Simulation summary

4H-silicon carbide, complex formed by F replacing C and a missing C atom, lowest formation energy configuration for each q | DD-r2SCAN (remark: not checked against measurements) | Ω_rel for q = -1 with EF at the valence-band maximum: 4.1 Å³ | relaxation volume in charge state -1 with the Fermi level at the conduction band minimum: 3.6 Å³ | rate of change of the formation energy with equibiaxial tensile strain in (001), charge -1, Fermi level at the top of the valence band: -76 meV/% | strain derivative of the defect formation energy for uniaxial stress along [100] (tensile strain positive), charge state -1, EF at the VBM, minimum over defect orientations: -111 meV/% | max ∂E_form/∂ε for [100] uniaxial stress, tension positive, maximum taken over orientations, charge state q = -1, εF = VBM: 20 meV/%